Q: What does DFT (r2SCAN) give for GaVO4 in I-4?
A: The ρ is 2.64 g/cc, the energy relative to the most stable decomposition products is 40 meV per atom and the atomisation energy per atom is 5.41 eV per atom.

Task: estimate the DFT (r2SCAN) result for WMoC (tungsten molybdenum carbide) in No. 14.
Answer: cell volume per atom 12.4 Å³/atom

Q: What does r2SCANh give for half-Heusler HfPtGe in F-43m?
A: The cell volume per atom is 19.1 Å³/atom.

Q: What does DFT (r2SCAN) give for Li7CuGa8Te16 in P-4?
A: The bulk modulus is 33 GPa.